CoNiO2Te2 (P4mm), (001)-plane biaxial strain: +1.2% by GGA-PBEsol -> V/N 17.5 A^3/atom
LaSr (P4/nmm) by MACE-MPA-0 (machine-learned potential) -> E_f 0.06 eV/atom